{"compound": "thoria", "space_group": "Fm-3m, #225", "method": "r²SCAN", "rms displacement along one axis at 298 K (Th) [Å]": 0.054, "rms displacement along one axis at 298 K (O) [Å]": 0.074}
{"compound": "Ca2N2F", "space_group": "C2/c, #15", "method": "r²SCAN", "rms displacement along one axis at 298 K (Ca) [Å]": 0.089, "rms displacement along one axis at 298 K (N) [Å]": 0.091, "rms displacement along one axis at 298 K (F) [Å]": 0.113}
{"compound": "Tl2PaBr6", "space_group": "P21/c, #14", "method": "r2SCAN+rVV10", "rms displacement along one axis at 298 K (Tl) [Å]": 0.222, "rms displacement along one axis at 298 K (Pa) [Å]": 0.162, "rms displacement along one axis at 298 K (Br) [Å]": 0.199}
{"compound": "Tb2Ni2Al", "space_group": "Immm, #71", "method": "r²SCAN", "rms displacement along one axis at 298 K (Tb) [Å]": 0.090, "rms displacement along one axis at 298 K (Ni) [Å]": 0.098, "rms displacement along one axis at 298 K (Al) [Å]": 0.086}
{"compound": "ZnMnCr2F8", "space_group": "C2/m, #12", "method": "r2SCAN+U", "rms displacement along one axis at 298 K (Zn) [Å]": 0.094, "rms displacement along one axis at 298 K (Mn) [Å]": 0.098, "rms displacement along one axis at 298 K (Cr) [Å]": 0.091, "rms displacement along one axis at 298 K (F) [Å]": 0.122}
{"compound": "GeSiO4", "space_group": "P3121, #152", "method": "r²SCAN", "rms displacement along one axis at 298 K (Ge) [Å]": 0.078, "rms displacement along one axis at 298 K (Si) [Å]": 0.079, "rms displacement along one axis at 298 K (O) [Å]": 0.106}
{"compound": "Cu2InAlS4", "space_group": "I-4", "method": "r²SCAN", "rms displacement along one axis at 298 K (Cu) [Å]": 0.126, "rms displacement along one axis at 298 K (In) [Å]": 0.099, "rms displacement along one axis at 298 K (Al) [Å]": 0.091, "rms displacement along one axis at 298 K (S) [Å]": 0.093}
{"compound": "SmCrO3", "space_group": "Pnma", "method": "r2SCAN+U", "rms displacement along one axis at 298 K (Sm) [Å]": 0.064, "rms displacement along one axis at 298 K (Cr) [Å]": 0.053, "rms displacement along one axis at 298 K (O) [Å]": 0.072}
{"compound": "SrCo3(CO3)4", "space_group": "R3, #146", "method": "r2SCAN+U", "rms displacement along one axis at 298 K (Sr) [Å]": 0.101, "rms displacement along one axis at 298 K (Co) [Å]": 0.085, "rms displacement along one axis at 298 K (C) [Å]": 0.086, "rms displacement along one axis at 298 K (O) [Å]": 0.113}
{"compound": "Ag2MgSnTe4", "space_group": "I-42m", "method": "r2SCAN+rVV10", "rms displacement along one axis at 298 K (Ag) [Å]": 0.200, "rms displacement along one axis at 298 K (Mg) [Å]": 0.157, "rms displacement along one axis at 298 K (Sn) [Å]": 0.130, "rms displacement along one axis at 298 K (Te) [Å]": 0.149}
{"compound": "BaGa4", "space_group": "I4/mmm, #139", "method": "r²SCAN", "rms displacement along one axis at 298 K (Ba) [Å]": 0.095, "rms displacement along one axis at 298 K (Ga) [Å]": 0.102}
{"compound": "In8SbAs7", "space_group": "F-43m, #216", "method": "r2SCAN+rVV10", "rms displacement along one axis at 298 K (In) [Å]": 0.117, "rms displacement along one axis at 298 K (Sb) [Å]": 0.112, "rms displacement along one axis at 298 K (As) [Å]": 0.108}
{"compound": "Ca2GaGeN", "space_group": "P21/m, #11", "method": "r²SCAN", "rms displacement along one axis at 298 K (Ca) [Å]": 0.094, "rms displacement along one axis at 298 K (Ga) [Å]": 0.090, "rms displacement along one axis at 298 K (Ge) [Å]": 0.095, "rms displacement along one axis at 298 K (N) [Å]": 0.094}
{"compound": "CaBi4Si3O13", "space_group": "P63, #173", "method": "r²SCAN", "rms displacement along one axis at 298 K (Ca) [Å]": 0.104, "rms displacement along one axis at 298 K (Bi) [Å]": 0.084, "rms displacement along one axis at 298 K (Si) [Å]": 0.074, "rms displacement along one axis at 298 K (O) [Å]": 0.112}
{"compound": "Mg4Sb2O9", "space_group": "P-3c1, #165", "method": "r²SCAN", "rms displacement along one axis at 298 K (Mg) [Å]": 0.069, "rms displacement along one axis at 298 K (Sb) [Å]": 0.053, "rms displacement along one axis at 298 K (O) [Å]": 0.069}
{"compound": "CsGdSiS4", "space_group": "P212121", "method": "r2SCAN+rVV10", "rms displacement along one axis at 298 K (Cs) [Å]": 0.163, "rms displacement along one axis at 298 K (Gd) [Å]": 0.105, "rms displacement along one axis at 298 K (Si) [Å]": 0.102, "rms displacement along one axis at 298 K (S) [Å]": 0.114}